compound; symmetry; case; functional; remark; result
Al1 N1; -; N_{i}-N_{i} complex, charge +1, spin 1/2, about C1 symmetry, nucleus: N with 1 N at 1.39 Å and 3 Al at 1.88 to 1.97 Å, 2.38 Å from the atom with the most spin; DD-PBE0 on HSE06 geometries; -; "isotropic part of the nitrogen-14 hyperfine tensor 3.79 MHz; nitrogen-14 anisotropic hyperfine parameter (A∥ − a)/2 3.45 MHz; CQ(¹⁴N) 5.24 MHz; Voronoi spin population of the atom 0.055 electrons"
h-BN; -; N_{B}-Al_{B} complex, at the measured lattice, charge -1, spin 1/2, about C1 symmetry, nucleus: N with 3 B at 1.43 to 1.48 Å, 1.48 Å from the atom with the most spin, the lower in isotropic coupling's size of 2 such; r2SCAN on HSE06 geometries; "this charge is never the stable one; a lower, rearranged state exists; in a test radical the isotropic part was over 25% off the all-electron value"; "isotropic part of the nitrogen-14 hyperfine tensor 12.2 MHz; nitrogen-14 anisotropic hyperfine parameter (A∥ − a)/2 2.20 MHz"
monoclinic Ga2O3; -; N_{O}-Li_{Ga} complex, charge +2, spin 1/2, on the Ga site with 4 O at a mean 1.84 Å and the O site with 3 Ga at a mean 1.87 Å, about C1 symmetry, nucleus: N with 2 O at 1.33 to 1.34 Å, 1 Ga at 2.06 Å and 1 Li at 2.15 Å, part of the defect and with the most spin; HSE06; -; "isotropic part of the nitrogen-14 hyperfine tensor 44.3 MHz; nitrogen-14 anisotropic hyperfine parameter (A∥ − a)/2 34.6 MHz; CQ(¹⁴N) 4.41 MHz; electric field gradient asymmetry parameter 0.62; Voronoi spin population of the atom 0.564 electrons; atomic s spin population ρs (PAW sphere) 0.022 electrons"
Hf1 O4 Zr1; Pc; N_{O}-Ga_{Hf} complex, polar orthorhombic phase, Hf and Zr in alternate (001) planes, charge +3, spin 1/2, on the O site with 1 Hf and 2 Zr at a mean 2.11 Å, about C1 symmetry, nucleus: N with 2 O at 1.30 to 1.35 Å and 1 Ga at 1.93 Å, part of the defect and with the most spin; DD-PBE0 on HSE06 geometries; -; "isotropic part of the nitrogen-14 hyperfine tensor 41.2 MHz; nitrogen-14 anisotropic hyperfine parameter (A∥ − a)/2 32.2 MHz; CQ(¹⁴N) 4.60 MHz; Voronoi spin population of the atom 0.528 electrons"
Ga1 N1; -; Va_{Ga}-In_{Ga} complex, charge -1, spin 1, about Cs symmetry, nucleus: N with 3 Ga at 1.92 to 1.93 Å, with the most spin, mean of 2 alike; PBEsol on HSE06 geometries; -; "isotropic part of the nitrogen-14 hyperfine tensor 12.5 MHz; nitrogen-14 anisotropic hyperfine parameter (A∥ − a)/2 14.5 MHz; CQ(¹⁴N) 2.33 MHz; Voronoi spin population of the atom 0.641 electrons"
beta-Si3N4; -; Hg_{Si}, charge -1, spin 1/2, about Cs symmetry, nucleus: N with 2 Si at 1.66 Å and 1 Hg at 2.07 Å, 3.19 Å from the atom with the most spin; r2SCAN on HSE06 geometries; in a test radical the isotropic part was over 25% off the all-electron value; "isotropic part of the nitrogen-14 hyperfine tensor 15.0 MHz; nitrogen-14 anisotropic hyperfine parameter (A∥ − a)/2 5.29 MHz"
m-ZrO2; -; Sc_{Zr}-N_{O} complex, charge -1, spin 1/2, on the O site with 4 Zr at a mean 2.21 Å, about C1 symmetry, nucleus: N with 3 Zr at 2.15 to 2.21 Å and 1 Sc at 2.56 Å, part of the defect and with the most spin; HSE06; this charge is never the stable one; "isotropic part of the nitrogen-14 hyperfine tensor 15.5 MHz; nitrogen-14 anisotropic hyperfine parameter (A∥ − a)/2 35.6 MHz; CQ(¹⁴N) 6.15 MHz; electric field gradient asymmetry parameter 0.04; Voronoi spin population of the atom 0.809 electrons; atomic s spin population ρs (PAW sphere) 0.016 electrons"
cassiterite (SnO2); -; N_{O}-Ga_{Sn} complex, charge -1, spin 1/2, about C2v symmetry, nucleus: N with 1 Ga at 2.03 Å and 2 Sn at 2.11 Å, part of the defect and with the most spin; DD-PBE0 on HSE06 geometries; -; "isotropic part of the nitrogen-14 hyperfine tensor 30.3 MHz; nitrogen-14 anisotropic hyperfine parameter (A∥ − a)/2 41.5 MHz; CQ(¹⁴N) 4.22 MHz; Voronoi spin population of the atom 0.942 electrons"